Calculations on Ta$_3$Hf$_2$C$_5$ [C2/m, #12] with SevenNet-0 (machine-learned potential) yield a bulk modulus of 303 GPa.
With DFT-PBE, we obtain for Pb2ZrSnO6 [Fm-3m] an electron effective mass of 0.27 m_e.